With PBEsol, we obtain for Ruddlesden-Popper Sr3Ti2O7 with 1 La_Sr + 1 Na_Sr in a supercell of 2 formula units (lowest arrangement found, stress-free, space group P1, the ideal Ruddlesden-Popper cell's axes a ≤ b) (remark: not checked against measurements) a lattice constant a of 3.862 Å, a lattice constant b of 3.864 Å, a lattice constant c of 20.298 Å, a volume per formula unit of 151.45 Å³, a mean bond angle at the anions that join octahedra of 167.5 degrees and a largest deviation of a cell angle from 90° of 0.1 degrees.

When PdTe (P63/mmc) is measured, a = 4.13, c = 5.66 Å (NiAs type). With r²SCAN, we obtain for NiAs-type palladium monotelluride a lattice constant a of 4.182 Å and a lattice constant c of 5.740 Å.

Calculations on wurtzite Zn0.67Mg0.33O with Al on 4.17% of the cation sites and compensating vacancies on 2.08% of the cation sites (stress-free, one quasi-random Zn29Mg16Al2O48 cell) with PBEsol (remark: not checked against measurements) yield a lattice constant a of 3.240 Å and a lattice constant c of 5.165 Å.

With PBEsol, we obtain for boron-doped wurtzite AlN (8.33% of cation sites) (0 GPa, Al44B4N48 quasirandom supercell, single configuration) (remark: not checked against measurements) a lattice constant a of 3.069 Å and a lattice constant c of 4.914 Å.

With LDA, we obtain for perovskite-phase SrHfO3 with Mg occupying 1 of the Hf sites and La occupying 2 of the Sr sites in 8 formula units (minimum-energy configuration among those sampled, fully optimized, P1 symmetry, a ≤ b ≤ c in pseudocubic notation) (remark: not checked against measurements) a lattice constant a of 4.019 Å, a lattice constant b of 4.027 Å, a lattice constant c of 4.027 Å, a volume per formula unit of 65.17 Å³, a mean bond angle at the anions that join octahedra of 153.9 degrees and a largest deviation of a cell angle from 90° of 0.7 degrees.

With r²SCAN+rVV10, we obtain for rutile-phase TiO2 containing 2 Er in place of Ti and 1 vacant O site per 8 formula units (energetically preferred among the configurations studied, free of stress, space group No. 44 (Imm2), a ≤ b (ideal rutile host axes)) (remark: not checked against measurements) a lattice constant a of 4.723 Å, a lattice constant b of 4.723 Å, a lattice constant c of 3.127 Å, a volume per formula unit of 34.72 Å³ and a largest deviation of a cell angle from 90° of 5.6 degrees.

Calculations on zinc- and titanium-codoped wurtzite AlN, with 8.33% and 8.33% of cation sites occupied, respectively ((0001) film, -3% biaxial strain, one Al40Zn4Ti4N48 SQS) with LDA (remark: not checked against measurements) yield a lattice constant a of 3.026 Å and a lattice constant c of 5.059 Å.

Calculations on beryllium-doped wurtzite ZnO (25% of cation sites) ((0001) film, +1% biaxial strain, one Zn36Be12O48 SQS) with LDA (remark: not checked against measurements) yield a lattice constant a of 3.085 Å and a lattice constant c of 4.892 Å.

With r²SCAN+rVV10, we obtain for a rutile (110) TiO2/ZrO2 SL (repeat unit of 1 then 3 cation planes, zero applied stress, Pm symmetry, ideal rutile parent-cell axes, a ≤ b) (remark: not checked against measurements) a lattice constant a of 4.804 Å, a lattice constant b of 4.804 Å, a lattice constant c of 3.210 Å, a volume per formula unit of 37.03 Å³ and a largest deviation of a cell angle from 90° of 0.7 degrees.

With PBEsol, we obtain for N-doped Pca2₁ HfO2 with N substituting on 6.25% of the anion sublattice and compensating O vacancies on 3.12% of O sites (fully relaxed Hf32O58N4 supercell) (remark: not checked against measurements) a lattice constant a of 5.190 Å, a lattice constant b of 5.041 Å and a lattice constant c of 5.058 Å.

With LDA, we obtain for cubic rocksalt (B1) AlN doped with zirconium on 12.5% of the cation sites, charge-balanced by vacancies on 4.17% of the cation sites (0 GPa, Al40Zr6N48 quasirandom supercell, single configuration) (remark: not checked against measurements) a lattice constant a of 4.109 Å.

With PBEsol, we obtain for a (110) superlattice of perovskite SrTiO3 and SrZrO3 (1 and 1 cation planes in turn, stress-free, space group P21, pseudocubic axes a ≤ b) (remark: not checked against measurements) a lattice constant a of 3.978 Å, a lattice constant b of 3.982 Å, a lattice constant c of 4.064 Å, a volume per formula unit of 64.37 Å³, a mean bond angle at the anions that join octahedra of 160.6 degrees and a largest deviation of a cell angle from 90° of 0.1 degrees.

With r²SCAN, we obtain for HfO2 (polar orthorhombic, Pca2_1) co-doped with Al on 3.12% and Sc on 3.12% of cation sites, with charge-compensating vacancies on 1.56% of the O sublattice (0 GPa, Hf30AlScO63 quasirandom supercell, single configuration) (remark: not checked against measurements) a lattice constant a of 5.243 Å, a lattice constant b of 5.024 Å and a lattice constant c of 5.050 Å.

Calculations on scandium-doped wurtzite GaN (29.2% of cation sites) (0 GPa, Ga34Sc14N48 quasirandom supercell, single configuration) with HSE06 yield a lattice constant a of 3.288 Å and a lattice constant c of 5.204 Å.

With r²SCAN+rVV10, we obtain for wurtzite GaN with Sr on 25% of the cation sites and Ge on 25% of the cation sites (stress-free, one quasi-random Ga24Sr12Ge12N48 cell) (remark: not checked against measurements) a lattice constant a of 3.386 Å and a lattice constant c of 5.351 Å.

With HSE06, we obtain for Y-substituted polar orthorhombic HfO2 with Y on 6.25% of cation sites, having compensating vacancies on 1.56% and uncompensated vacancies on 3.12% of its O sites (0 GPa, Hf30Y2O61 quasirandom supercell, single configuration) (remark: not checked against measurements; an electronic state is unsure) a lattice constant a of 5.251 Å, a lattice constant b of 5.052 Å and a lattice constant c of 5.076 Å.